Simulation summary

α-quartz SiO2, Cu-on-Si substitution, charge -2, spin 1/2, about C2 symmetry, nucleus: Cu with 4 O at 1.87 to 1.93 Å, part of the defect and with the most spin
functional: r2SCAN on HSE06 geometries
remark: transition-metal guests' couplings missed their lab check; the orbital term is left out, and may be large
axial ⁶³Cu hyperfine coupling b (A∥ = a + 2b): -257 MHz